According to HSE06, LaScPt₂ in Amm2 (fixed LaYPt₂ cell) (remark: without LO-TO splitting) has a highest-frequency Γ mode without LO–TO splitting of 156 cm-1.

According to r²SCAN, ZnSiO₃ in R3c (remark: without LO-TO splitting) has a highest-frequency Γ mode without LO–TO splitting of 842 cm-1.

At the LDA level, SnMoS₂Se₂ in P6̄m2 (remark: without LO-TO splitting) shows a highest-frequency Γ mode without LO–TO splitting of 359 cm-1.

According to SevenNet-l3i5 (machine-learned potential), W₂RuNi in Pmm2 (remark: without LO-TO splitting) has a highest-frequency Γ mode without LO–TO splitting of 234 cm-1.